Q: What does MACE-MPA-0 (machine-learned potential) give for HfSr6O8 (Fm-3m)?
A: The shear modulus (Hill average) is 53.85 GPa, the Young's modulus (Hill average) is 132.4 GPa, the elastic constant C11 is 153.2 GPa, the elastic constant C12 is 45.64 GPa, the elastic constant C44 is 53.88 GPa and the Poisson's ratio (Hill average) is 0.229.

Task: estimate the SevenNet-l3i5 (machine-learned potential) result for Ni2Re5MnY4Si8 (I-42m).
Answer: shear modulus (Hill average) 47.50 GPa, Young's modulus (Hill average) 129.1 GPa, highest zone-centre vibration of the computed cell 442.4 cm⁻¹, energy of mixing from Y2Mn3NiSi4 and Y2Re3NiSi4 in the P-4m2 structure -0.679 meV/atom, Poisson's ratio (Hill average) 0.358 and longitudinal speed of sound in a polycrystal 5.063 km/s

Task: estimate the PET-MAD-S 1.6 (machine-learned potential) result for Al3AuIr2Zr3 (P-62m).
Answer: shear modulus (Hill average) 67.17 GPa, Young's modulus (Hill average) 175.7 GPa, elastic constant C11 256.3 GPa, elastic constant C12 87.62 GPa, elastic constant C13 134.6 GPa and elastic constant C33 162.9 GPa

Q: What does PET-OMAD-S (machine-learned potential) give for ZnLi2Cu2Au4 (C2/m)?
A: The shear modulus (Hill average) is 34.27 GPa, the Young's modulus (Hill average) is 93.20 GPa, the highest zone-centre vibration of the computed cell is 387.9 cm⁻¹, the energy of mixing from Au4Cu2Zn3 and Au4Cu2Li3 in the C2/m structure is -14.39 meV/atom, the Poisson's ratio (Hill average) is 0.360 and the longitudinal speed of sound in a polycrystal is 3.508 km/s.

Q: What does MACE-MPA-0 (machine-learned potential) give for Ta2MnFe7Cd2 (Pm)?
A: The shear modulus (Hill average) is 76.45 GPa, the Young's modulus (Hill average) is 201.0 GPa, the highest zone-centre vibration of the computed cell is 261.8 cm⁻¹, the energy of mixing from TaFe4Cd and TaMn4Cd in the F-43m structure is 15.30 meV/atom, the Poisson's ratio (Hill average) is 0.315 and the longitudinal speed of sound in a polycrystal is 5.191 km/s.

Task: estimate the SevenNet-l3i5 (machine-learned potential) result for Co4FeGe (C2/m).
Answer: shear modulus (Hill average) 57.99 GPa, Young's modulus (Hill average) 158.2 GPa, Poisson's ratio (Hill average) 0.364, longitudinal speed of sound in a polycrystal 5.535 km/s, transverse speed of sound in a polycrystal 2.558 km/s and elastic Debye temperature 381.5 K

Q: What does EAM (force field) give for AgNiCo8 (P3m1)?
A: The shear modulus (Hill average) is 56.98 GPa, the Young's modulus (Hill average) is 153.3 GPa, the elastic constant C11 is 238.9 GPa, the elastic constant C12 is 141.2 GPa, the elastic constant C13 is 108.5 GPa and the elastic constant C33 is 294.4 GPa.

Q: What does MACE-MPA-0+D3(BJ) (machine-learned potential) give for ReSeTe (P-1)?
A: The shear modulus (Hill average) is 36.40 GPa, the Young's modulus (Hill average) is 93.66 GPa and the Poisson's ratio (Hill average) is 0.286.

Task: estimate the PET-MAD-S 1.6 (machine-learned potential) result for RbSbTe2 (R3m).
Answer: shear modulus (Hill average) 12.87 GPa, Young's modulus (Hill average) 33.00 GPa, elastic constant C11 39.51 GPa, elastic constant C12 17.07 GPa, elastic constant C13 17.49 GPa and elastic constant C33 43.88 GPa

Task: estimate the PET-MAD-S 1.6 (machine-learned potential) result for InAu5Y4 (P4/mmm).
Answer: shear modulus (Hill average) 26.53 GPa, Young's modulus (Hill average) 71.11 GPa, elastic constant C11 109.4 GPa, elastic constant C12 55.49 GPa, elastic constant C13 56.75 GPa and elastic constant C33 109.9 GPa

Q: What does PET-OMAD-S (machine-learned potential) give for Cu5HfSc4 (P4/mmm)?
A: The shear modulus (Hill average) is 39.36 GPa, the Young's modulus (Hill average) is 103.8 GPa, the elastic constant C11 is 126.6 GPa, the elastic constant C12 is 77.79 GPa, the elastic constant C13 is 78.82 GPa and the elastic constant C33 is 131.7 GPa.

Task: estimate the SevenNet-0 (machine-learned potential) result for NiCo7Ti (Imm2).
Answer: shear modulus (Hill average) 64.48 GPa, Young's modulus (Hill average) 167.7 GPa, highest zone-centre vibration of the computed cell 250.5 cm⁻¹, energy of mixing from TiNi8 and TiCo8 in the I4/mmm structure 13.62 meV/atom, Poisson's ratio (Hill average) 0.300 and longitudinal speed of sound in a polycrystal 5.119 km/s

Task: estimate the MACE-MPA-0 (machine-learned potential) result for Al8N4P2SbAs (Pm).
Answer: shear modulus (Hill average) 38.83 GPa, Young's modulus (Hill average) 103.1 GPa, highest zone-centre vibration of the computed cell 626.0 cm⁻¹, Poisson's ratio (Hill average) 0.328, longitudinal speed of sound in a polycrystal 6.639 km/s and transverse speed of sound in a polycrystal 3.361 km/s

Task: estimate the SevenNet-0 (machine-learned potential) result for Cu3Ta2O8 (P-1) (remark: not the ground state).
Answer: shear modulus (Hill average) 36.10 GPa, Young's modulus (Hill average) 93.84 GPa, highest zone-centre vibration of the computed cell 753.3 cm⁻¹, Poisson's ratio (Hill average) 0.300, longitudinal speed of sound in a polycrystal 4.206 km/s and transverse speed of sound in a polycrystal 2.249 km/s

Task: estimate the PET-OMat-S (machine-learned potential) result for V3Ir5 (Amm2).
Answer: shear modulus (Hill average) 143.6 GPa, Young's modulus (Hill average) 368.0 GPa, Poisson's ratio (Hill average) 0.282, longitudinal speed of sound in a polycrystal 5.350 km/s, transverse speed of sound in a polycrystal 2.949 km/s and elastic Debye temperature 405.9 K

Task: estimate the PET-OMAD-S (machine-learned potential) result for MoNb2Ti (Fm-3m).
Answer: shear modulus (Hill average) 32.36 GPa, Young's modulus (Hill average) 90.93 GPa, elastic constant C11 214.2 GPa, elastic constant C12 131.7 GPa, elastic constant C44 27.49 GPa and Poisson's ratio (Hill average) 0.405